| Compound | System | Method | Remark | Arrhenius activation energy of the reaction from the adsorbed state at 250 °C [eV] | log10[k(250 °C)/s⁻¹] for the adsorbed precursor state reacting | log10(k_rev/s⁻¹) at 250 °C | log10(forward TOF / s⁻¹) at 250 °C, without the back reaction |
|---|---|---|---|---|---|---|---|
| bare amorphous HfO2 surface | reaction Ru(dmbd)(CO)3 → RuC9H10O3* (in which its C bonds to the surface's O; Ru(dmbd)(CO)3 = tricarbonyl(2,3-dimethylbutadiene)ruthenium), 1.19 nm² cell, gas at 10 Pa | transition-state theory on optB88-vdW//r2SCAN+rVV10 | r2SCAN+rVV10 missed its lab check on sticking probabilities; one patch of a glass that a learned potential made | 0.56 | 6.3 | 7.5 | 3.2 |